First-principles data

Calculations on ZrTeSe2S2 in P-1 with r2SCAN+D3(BJ) (remark: without LO-TO splitting) yield a top zone-centre optical mode of 299 1/cm.